First-principles data

We ran harmonic transition-state theory on RPBE//rev-vdW-DF2 on the splitting of surface-bound CH3OH into surface-bound CH2OH and H on the ruthenium (0001) surface already carrying 1.9 cyclopentadienyl ligands per square nanometer (cell cross-section 1.59 nm^2) (remark: any barrier to entering the layer is left out) and found that its log10 of the reactive uptake coefficient at 300 °C, excluding site blocking by the layer is -12.8.
When the reaction MoH2(EtCp)2* → MoH2(cyclo[C(CH2CH2)CHCHCHCH])(EtCp)* + H* on Mo(110) precovered with 9.1 NH per nm² (cell cross-section 1.75 nm^2) is calculated with harmonic transition-state theory on optB88-vdW//rev-vdW-DF2 (remark: the same calculation in rev-vdW-DF2 missed its lab check on clean surfaces' barriers; the layer has a lower arrangement that the search missed; the program warned about an electronic state; the layer rearranges into a higher form than its reference, and a lower one may exist; may be too fast, as any rise to the separated fragments isn't counted), the log10 of the reactive uptake coefficient at 300 °C, excluding site blocking by the layer is 0.0.